PBE gives cubic lanthanum titanium trioxide a DOS near EF (about ±0.2 eV) of 0.417 states/eV per atom.